DFT results

formula, space group, case, functional, remark, result
tetragonal sodium cesium niobium oxide Na2CsNbO4, I-42m, -1% biaxial strain in the (001) plane, BLYP+D3(BJ), without LO-TO splitting, highest phonon wavenumber at q = 0 (without LO–TO splitting) 790 1/cm
tetragonal ordered ScOCl0.5Br0.5, P4mm, -, SOGGA, -, cell volume per atom 17.1 Å³/atom